[detailed balance with unit sticking on RPBE//rev-vdW-DF2] IrF3(ads) on IrSi(011) (b < a < c setting) with outermost Si layer (remark: the same calculation in rev-vdW-DF2 missed its lab check on binding energies; some starts fell apart, so it may be short-lived): common logarithm of the desorption rate coefficient k_des in s⁻¹ at 200 °C = -24.7, common logarithm of the desorption rate coefficient k_des in s⁻¹ at 300 °C = -17.2, common logarithm of the desorption rate coefficient k_des in s⁻¹ at 400 °C = -12.0
[HSE06 on r²SCAN geometries] InGaZnO4 (amorphous, quench rate = 3 K/ps), O atom (bonded to 2 In, 1 Ga and 1 Zn; 3.16 Å from the defect) at an O vacancy (charge 0; the missing O was bonded to 3 In; nearest metals In at 1.7 Å, In at 2.1 Å, In at 2.4 Å, Ga at 2.9 Å and Ga at 3.5 Å) (remark: such values missed their lab check; a learned potential made the glass; the sign means little, as η is near 1): NQCC C_Q for ¹⁷O = 1.74 MHz